Crystal, Symmetry, Case, Functional, Remark, Result
alpha-SnO, P4/nmm, P on O's site, HSE06, -, "nearest-neighbour distance dNN of P (neighbour: Sn), charge -1 2.49 Å; displacement of P from the lattice site in charge state -1 0.13 Å"
alpha-quartz SiO2, P3221, "C on Si's site, net spin 1 μB at charge +1 and 0 μB at charge 0", HISS, this method missed its lab check, charge-state transition level (+/0) referenced to the VBM 1.46 eV; charge-state transition level (+/0) under the CBM 7.52 eV
amorphous In-Ga oxide (In:Ga = 1:5), -, "Ga atom (neighbours O at 1.77, 1.84 and 1.93 Å; nearest metal Ga at 2.82 Å; 1.97 Å from the defect) with the most spin in its sphere at an O vacancy (charge +1; the missing O was bonded to 1 In and 2 Ga; nearest metals Ga at 1.5 Å, Ga at 2.0 Å, In at 2.5 Å, Ga at 3.3 Å and Ga at 3.6 Å)", r2SCAN, not checked against measurements; a learned potential made the glass; this method's Ga and In couplings were 30 to 70% too small in two measured radicals; the isotropic part lacks core polarization; this form is never the stable one in HSE06, isotropic hyperfine parameter for ⁶⁹Ga 1236 MHz; smallest-magnitude principal value of the ⁶⁹Ga hyperfine tensor 1173 MHz; principal value of A(⁶⁹Ga) with the second-largest magnitude 1175 MHz; ⁶⁹Ga hyperfine principal value (largest in magnitude) 1360 MHz
the gas-phase dissociation SiH2Ph⁻ → SiHPh + H⁻, -, -, ωB97M-V//ωB97X-D3(BJ), not checked against measurements, D(0 K) 3.44 eV
"Hf0.5Zr0.5O2:Zn (Pca2₁, 6.25% cation-site substitution, 3.12% of O sites vacant for charge balance)", -, "fully relaxed, single Hf15Zr15Zn2O62 SQS", HSE06, not checked against measurements, a-axis lattice constant 5.234 Å; unit-cell parameter b 5.051 Å; c-axis lattice parameter 5.087 Å
ScSi(001) slab, "Cmcm, orthorhombic", axes: 4.0 × 9.9 × 3.7 Å, rev-vdW-DF2, not checked against measurements, surface energy 1.59 J m-2
AuBr(H2O)3²⁺ (aq), -, "square-planar geometry, singlet state", B3LYP-D4/C-PCM with no outer waters, -, harmonic frequency of the highest-energy normal mode 3721 1/cm
monoclinic HfO2, P21/c, "Ir on Hf's site, net spin 1 μB at charge 0 and 0 μB at charge -1", HSE06, "such barriers missed their lab check, and real ones can be far lower", "classical barrier for electron capture at charge state 0 (configuration-coordinate diagram) 1.40 eV; Marcus electron-capture barrier, q = 0 1.46 eV"
gaseous As(tBu), -, name: (tert-butyl)arsenic, ωB97M-V//ωB97X-D3(BJ), -, weight of As-centered 4p orbitals in the relaxed anion's excess-electron orbital 94 %; root-mean-square radius of the excess electron's orbital at the optimized anion geometry 1.9 Å
non-crystalline Al2O3 layer over a non-crystalline InGaZnO4 underlayer, -, Zn atom (bonded to 4 O at 1.93 to 2.09 Å; 2.1 Å from the defect's centre; 6.8 Å into the amorphous InGaZnO4 from the interface) at an O vacancy (charge +2; 6.4 Å into the amorphous InGaZnO4 from the interface) in a stack, r2SCAN ΔSCF on HSE06 geometries, atoms' shifts narrowly missed their lab check; one small model of the interface; includes a wider rearrangement of the stack; atoms move off their sites; the defect has rebonded away from its first site, XPS binding-energy shift of Zn 2p from the same atom's defect-free value 0.83 eV
TiN(100) (clean surface), -, "MoF6 adsorbed on a full inhibitor layer of acetic acid (bound by AcOH → C2H3O2* + ½ H2; 5.6 per nm²), less one molecule per cell,, cell footprint 1.78 nm²", transition-state theory on r2SCAN+rVV10, not checked against measurements; with estimated vibrations, "activation energy for molecular desorption from the Arrhenius equation at 400 °C 3.89 eV; log₁₀ of the Arrhenius prefactor for desorption of the intact molecule, in s⁻¹, at 400 °C 17.8; log10 of the rate coefficient for molecular desorption in s⁻¹ at 250 °C -19.7; log10 of the rate coefficient for molecular desorption in s⁻¹ at 400 °C -11.3; log10 of the rate coefficient for molecular desorption in s⁻¹ at 550 °C -6.0"
Si3N4, -, "Si primary knock-on atom (PKA), structure: β-Si3N4, coordination: 4 N, cell: 182 atoms, temperature: 0 K, knock-on direction: [0.23 0.03 -0.26 1], angle from direction to a bonded neighbor: 60°, impact parameter: 1.2 Å to N 3.4 Å ahead", r2SCAN molecular dynamics, not checked against measurements, "Ed (any lasting lattice damage) 34.2 eV; Ed (Frenkel defect, not necessarily of the primary knock-on atom) 34.2 eV"
bare W(110) surface, -, "reaction Si2Cl6 → Si(SiCl3)Cl2* + Cl* at a full inhibitor layer of aniline (bound by aniline → C6H6N* + ½ H2; 2.0 per nm²), less one molecule per cell,, 1.48 nm² surface unit cell, gas-phase pressure of 10 Pa", transition-state theory on r2SCAN+rVV10, not checked against measurements; an upper limit; other bonds change too; with estimated vibrations, "log10 of the net rate per site in s⁻¹ at 250 °C, ignoring competing reactions 4.1; log10 of the net rate per site in s⁻¹ at 400 °C, ignoring competing reactions 4.1; log10 of the net rate per site in s⁻¹ at 550 °C, ignoring competing reactions 4.0"
amorphous oxide of In and Ga in the atomic ratio 2:1, -, "In atom (bonded to 6 O; 3.88 Å from the defect) at an O vacancy holding one H (charge +1; as H on metal; the missing O was bonded to 2 In and 1 Ga; nearest metals In at 2.0 Å, In at 2.1 Å, Ga at 2.8 Å, In at 3.1 Å and Ga at 3.2 Å)", LAK on r2SCAN geometries, "such values missed their lab check, which had only other elements; a learned potential made the glass; includes a lasting rearrangement of the glass", C_Q(¹¹⁵In) -367 MHz
an interstitial O2 molecule in amorphous InGaZnO4 of low density (4.75 g/cm³), -, "at a site beside a void where it rests at charge 0 as a triplet O2 molecule, with O bonded to no metal, and O bonded to no metal", r2SCAN, "a learned potential made the glass; not checked against measurements, and a related check on crystals missed; one site in one model; in a larger cell the conduction band may take its electrons", effective correlation energy U 0.33 eV
H/Si(001)-(2×1) with one subsurface C atom under the active site, -, "reaction Si2H6(g) + H* → SiH3* + SiH4(g) (exchange with a surface group; the molecule's Si atom gives one of its own H atoms to the leaving group, and takes the surface's) at a surface Si atom, cell cross-section 2.36 nm² parallel to the surface", ωB97M-V//r2SCAN+rVV10, not checked against measurements, "activation barrier relative to the adsorbed state 1.98 eV; ΔETS with reactants at infinite separation as reference 1.54 eV; reverse reaction barrier relative to the adsorbed product state 1.96 eV; ΔE‡_overall, largest rise from any state to a subsequent one, desorption step included 1.98 eV"